Computed values

With r2SCAN, we obtain for FeNiZn (I4mm) a computed Eg of 0.0 eV.
Calculations on Cs₃PbGe₂Br₉ (P3̄m1) with HSE06 yield a computed Eg of 1.3 eV.
With HSE06, we obtain for CsCd₂Cl₅ (Cmcm) a computed Eg of 4.2 eV.
Calculations on Ni2AsSe3 (P-3m1) with r2SCAN+rVV10 yield a computed Eg of 0.0 eV.
Calculations on Ca₄Se₃Cl₂ (C2/m) with HSE06 yield a computed Eg of 3.7 eV.
Calculations on BaPdPtIn₂ (P4/nmm) with r2SCAN yield a computed Eg of 0.0 eV.
Calculations on RbLiMnSe2 (I-4m2) with r2SCAN+rVV10 yield a computed Eg of 2.3 eV.
Calculations on BaCoIrO₆ (P312) with HSE06 yield a computed Eg of 1.2 eV.
With HSE06, we obtain for Cs₃Cu₂O₄ (Cmcm) a computed Eg of 2.2 eV.
With HSE06, we obtain for AgZnGaS₃ (Cm) a computed Eg of 1.9 eV.
With HSE06, we obtain for BiInSbO6 (P42nm) a computed Eg of 0.0 eV.
With HSE06, we obtain for Li₃Sc₃TiS₈ (R3̄m) a computed Eg of 1.9 eV.
Calculations on TlAg₂InTe₄ (I4̄) with HSE06 yield a computed Eg of 0.5 eV.
With HSE06, we obtain for BS₂F₃ (C2/c) a computed Eg of 3.4 eV.
Calculations on CsNa₂VSe₄ (I4̄2m) with r2SCAN+rVV10 yield a computed Eg of 1.3 eV.
With HSE06, we obtain for Hf2Pt2InSb (I-42d) a computed Eg of 1.2 eV.